CoSe₂, slab model of the (001) surface, about 10 Å thick, with S for the outermost Se
functional: HSE06
largest local spin magnetic moment μ_spin: 1.050 μB

(112̄0) DyCd₂ surface [P6/mmm, #191], 4.9 Å film
functional: r2SCAN
net magnetic moment μ: 1.7 Bohr magnetons per atom

Cs₂La₂Bi₂S [I4/mmm, #139]
functional: PBEsol
remark: doubtful: it relaxed to a cell whose proportions differ from the given one's by over 8%
N(E) within ~0.4 eV of EF: 0.430 states/eV per atom

MgS₂O₇ [P1̄, #2], Se on the S site (4-fold site), 1 in 8
functional: HISS
theoretical max. energy gap near EF: 7.938 eV
theoretical occupied-unoccupied gap: 7.938 eV

Mg₂NiO₃ [P3̄m1, #164]
functional: MS-PBEl
largest local spin magnetic moment μ_spin: 1.649 μB

K₂CdSiTe₄, slab model of the (100) surface, about 13 Å thick (on the ordered crystal's own axes), with Se for the outermost Te
functional: PBEsol
mean nearest-neighbor separation: 2.749 angstrom
vertical distance between the top and bottom atoms: 10.85 angstrom
nearest-neighbour separation between a substitutional atom and the host film: 2.302 angstrom

(010) Bi₂AsS₂ surface [C2/m, #12], 6.1 Å film
functional: HISS
electron affinity χ: 4.4 eV

(101̄0) KCrS₂ surface [P3̄m1, #164], 6.2 Å film
functional: SCAN+rVV10
ionization potential (IP): 4.7 eV

CsTeSe₃ [P2₁/c, #14]
functional: PBEsol
mean atomic volume: 32 Å³/atom

Hf₃TaNi₂ [Fmm2, #42]
functional: PBEsol
bulk modulus B0: 164 GPa

MgY₂In₉ [P4/mmm, #123], neutral Y antisite on the In site (site 1 of 4), 24-atom cell
functional: r2SCAN+SOC
N(E) within ~0.4 eV of EF: 0.463 states/eV per atom

(110) MgSc₂Fe surface [P4/mmm, #123], 11.0 Å film
functional: PBEsol
γ_surf: 1.5 J m⁻²